Calculated properties

1. an extra Cu atom in organosilicate glass (SiCOH) with one methyl group to three Si, mean over cells' lowest sites: r2SCAN+rVV10 on r2SCAN geometries (remark: not checked against measurements; the glass is a bond-switching model) (1+/1-) CTL above the VBM 4.22 eV
2. In3AlAs4 (P-43m), Zr on Al's site, an ordered alloy: DD-RSH-CAM + a hydrogenic model with r2SCAN's band mass (remark: spin-orbit coupling matters here, and is left out; less sure for a partly filled d or f shell; this method missed its lab check) (1+/0) CTL above the VBM 1.15 eV, (1+/0) CTL below the CBM 0.00 eV